substitutional C on an O site near the amorphous HfO₂/amorphous InGaZn₄O₇ interface, 3.7 Å into the a-InGaZn₄O₇ from interface 1 by r2SCAN (remark: one site in one model; shallow levels aren't counted; includes a wider rearrangement of the stack) => stable charge state q for any EF in the a-InGaZn₄O₇ gap 4 e